r2SCAN gives half-Heusler TaFeSb (temp. 300 K) a heat-carrier mean free path (median) of 65 nm, a median group velocity of heat-carrying phonons of 2.8 km/s and a τ_median of heat-conducting phonons of 23 ps. r2SCAN gives LaMg2NbN4 (Pmn21) (at 600 K) a heat-carrier mean free path (median) of 45 nm, a median group velocity of heat-carrying phonons of 3.0 km/s and a τ_median of heat-conducting phonons of 13 ps. r2SCAN predicts that Cu2GaAlSe4 (I-4, #82) (temp. 300 K) has a heat-carrier mean free path (median) of 240 nm, a median group velocity of heat-carrying phonons of 2.5 km/s and a τ_median of heat-conducting phonons of 71 ps. r2SCAN+rVV10 gives MgCd4Te5 (I-4m2, #119) (temp. 300 K) a heat-carrier mean free path (median) of 130 nm, a median group velocity of heat-carrying phonons of 1.5 km/s and a τ_median of heat-conducting phonons of 82 ps. r2SCAN gives CuRhSiS4 (Imma, #74) (temp. 600 K) a heat-carrier mean free path (median) of 66 nm, a median group velocity of heat-carrying phonons of 3.5 km/s and a τ_median of heat-conducting phonons of 17 ps. r2SCAN predicts that LiScP2O7 (P2_1, #4) (temp. 300 K) has a heat-carrier mean free path (median) of 40 nm, a median group velocity of heat-carrying phonons of 3.4 km/s and a τ_median of heat-conducting phonons of 9.8 ps. r2SCAN+U predicts that V3Si2O8 (Pc) (at 300 K) has a heat-carrier mean free path (median) of 87 nm, a median group velocity of heat-carrying phonons of 4.5 km/s and a τ_median of heat-conducting phonons of 18 ps. r2SCAN+U gives CaNi2O3(O2) (Pmmn, #59) (temp. 600 K) a heat-carrier mean free path (median) of 20 nm, a median group velocity of heat-carrying phonons of 3.5 km/s and a τ_median of heat-conducting phonons of 4.6 ps. r2SCAN predicts that Mg2InSbO6 (R3, #146) (temp. 300 K) has a heat-carrier mean free path (median) of 79 nm, a median group velocity of heat-carrying phonons of 3.8 km/s and a τ_median of heat-conducting phonons of 18 ps. r2SCAN+U gives CoTe6O13 (P-1, #2) (temp. 300 K) a heat-carrier mean free path (median) of 26 nm, a median group velocity of heat-carrying phonons of 2.2 km/s and a τ_median of heat-conducting phonons of 11 ps. r2SCAN+U gives Sr6UO8 (Fm-3m, #225) (temp. 300 K) a heat-carrier mean free path (median) of 46 nm, a median group velocity of heat-carrying phonons of 2.9 km/s and a τ_median of heat-conducting phonons of 15 ps. r2SCAN+U predicts that olivine FePO4 (temp. 300 K) has a heat-carrier mean free path (median) of 45 nm, a median group velocity of heat-carrying phonons of 3.5 km/s and a τ_median of heat-conducting phonons of 12 ps.